Simulation summary

A Ga atom (bonded to 5 O at 1.86 to 2.17 Å) in a-InGaZnO₄ (defect-free quenched configuration #8) was studied in LAK on r²SCAN geometries (remark: such values missed their lab check; a learned potential made the glass), where its NQCC C_Q for Ga-71 equals -22.2 MHz.